gaseous BH, name: boron monohydride by r²SCAN-D4//ωB97X-D3(BJ) (remark: not checked against measurements) → EA (vertical) 0.51 eV
gaseous PtO3, name: platinum trioxide by r²SCAN-D4//ωB97X-D3(BJ) (remark: not checked against measurements) → EA (vertical) 2.62 eV, AEA 2.90 eV, VDE of the anion 2.98 eV
gaseous TiI4, name: titanium tetraiodide by ωB97M-V//ωB97X-D3(BJ) (remark: not checked against measurements; unsure, as CCSD(T) disagrees; probably a little low, as the bonds to iodine come out too short) → EA (vertical) 3.00 eV, VDE of the anion 3.65 eV
gaseous Ta(NEt)I3, name: (ethylimido)triiodotantalum by PBE0-D3(BJ)//ωB97X-D3(BJ) (remark: not checked against measurements; probably a little low, as the bonds to iodine come out too short) → EA (vertical) 1.33 eV, VDE of the anion 1.85 eV
gaseous WOI2, name: diiodooxotungsten by CCSD(T)//ωB97X-D3(BJ) (remark: not checked against measurements; probably a little low, as the bonds to iodine come out too short) → EA (vertical) 2.04 eV, VDE of the anion 2.14 eV
gaseous ZrI, name: zirconium monoiodide by ωB97M-V//ωB97X-D3(BJ) (remark: not checked against measurements; a ground state's spin is unsure; probably a little low, as the bonds to iodine come out too short) → EA (vertical) 1.15 eV
gaseous CuCl(py), name: chloro(pyridine)copper by ωB97M-V//ωB97X-D3(BJ) (remark: not checked against measurements) → EA (vertical) 0.52 eV, AEA 0.82 eV, VDE of the anion 0.94 eV
gaseous SiHI, name: iodosilylene by CCSD(T)//ωB97X-D3(BJ) (remark: not checked against measurements) → EA (vertical) 1.27 eV, AEA 1.48 eV, VDE of the anion 1.54 eV
gaseous GeCl2I2, name: dichlorodiiodogermane by ωB97M-V//ωB97X-D3(BJ) (remark: not checked against measurements; probably a little low, as the bonds to iodine come out too short) → EA (vertical) 1.34 eV, VDE of the anion 3.36 eV
gaseous AsHI, name: hydridoiodoarsenic by r²SCAN-D4//ωB97X-D3(BJ) (remark: not checked against measurements; probably a little low, as the bonds to iodine come out too short) → EA (vertical) 1.48 eV, VDE of the anion 1.62 eV
gaseous SbI3, name: antimony triiodide by PBE0-D3(BJ)//ωB97X-D3(BJ) (remark: not checked against measurements; probably a little low, as the bonds to iodine come out too short) → EA (vertical) 1.09 eV, VDE of the anion 3.46 eV
gaseous VO(OiPr), name: isopropoxooxovanadium by ωB97M-V//ωB97X-D3(BJ) (remark: not checked against measurements) → EA (vertical) 1.07 eV, AEA 1.26 eV, VDE of the anion 1.38 eV